Calculated properties

Compound, Symmetry, Case, Theory, PBEsol+U+V max. site moment [μB]
Ca3Fe2O5Cl2, I4/mmm, element: Fe, PBEsol+U+V (U and V by linear response), 3.69
LiV4O5, P-1, element: V, PBEsol+U+V (U and V by linear response), 2.20
lithium iron dioxide, "I-42d, no. 122", element: Fe, PBEsol+U+V (U and V by linear response), 3.62
Ba2CoF6, "Fm-3m, no. 225", -, PBEsol+U+V (U and V by linear response), 2.56